We ran rev-vdW-DF2 on SiH(NMe2)3 adsorbed on bare TiN(100) (coverage 0.86 per nm², intact) and found that its shortest H_ads–Ti_surf bond distance is 1.87 Å. We ran r²SCAN+rVV10 on SiHMe3 adsorbed on bare Ti(0001) (coverage 0.84 per nm², intact) (remark: the slab's magnetism is unchecked; the slab's magnetism is probably much exaggerated; at best metastable, as a reacted form is lower in r2SCAN+rVV10) and found that its shortest H_ads–Ti_surf bond distance is 2.08 Å and its largest-magnitude change in Si-H bond length on adsorption (signed) is 0.133 Å. When adsorbed H₂ on clean anatase-TiO₂(101) (adsorbed as the whole molecule, 0.86 per square nanometre) is calculated with r²SCAN+rVV10, the shortest H_ads–Ti_surf bond distance is 2.49 Å and the largest adsorption-induced change in H-H bond length is 0.008 Å. When SiH2(NHtBu)2 adsorbed on bare C54-TiSi2(001) (adsorbed as the whole molecule, 0.64 per square nanometre) is calculated with rev-vdW-DF2 (remark: the thin slab distorts; the surface is metastable, as it has a lower form; at best metastable, as a reacted form is lower in r2SCAN+rVV10), the shortest H_ads–Ti_surf bond distance is 1.92 Å.